{"formula": "a-In–Ga–Zn–O with cation ratio In:Ga:Zn = 1:1:4", "case": "Zn atom (neighbours O at 2.07, 2.10, 2.13 and 2.27 Å; H at 1.67 Å; nearest metal In at 2.80 Å; 1.67 Å from the defect) at an O vacancy holding one H (charge -1; as H on metal; the missing O was bonded to 1 In and 3 Zn; nearest metals Ga at 1.5 Å, In at 1.8 Å, Zn at 2.5 Å, Zn at 2.6 Å and Zn at 3.3 Å)", "xc": "r²SCAN", "remark": "not checked against measurements; a learned potential made the glass; metals trap two of the electrons, and in HSE06 such forms are almost never as stable as charge +1; without the cell's charged background, about 0.2 eV higher per unit of positive charge; with the core hole its sign may differ", "ΔEB(Zn 1s, initial state) with respect to the pristine-film Zn average [eV]": 0.54, "initial-state Zn 1s core-level binding energy shift relative to the same atom in the defect-free structure [eV]": 0.55}
{"formula": "a-InGaZnO4 model prepared by cooling at 3 K/ps", "case": "Zn atom (bonded to 3 O; to 4 O without the defect; 2.48 Å from the defect) at an O vacancy holding two H (charge +2; as one H on metal and a hydroxyl; the missing O was bonded to 1 In, 1 Ga and 1 Zn; nearest metals In at 2.0 Å, Ga at 2.0 Å, Zn at 2.5 Å, Zn at 2.9 Å and Ga at 2.9 Å)", "xc": "r²SCAN", "remark": "not checked against measurements; a learned potential made the glass; without the cell's charged background, about 0.2 eV higher per unit of positive charge; with the core hole its sign may differ", "ΔEB(Zn 1s, initial state) with respect to the pristine-film Zn average [eV]": 1.16, "initial-state Zn 1s core-level binding energy shift relative to the same atom in the defect-free structure [eV]": 0.88}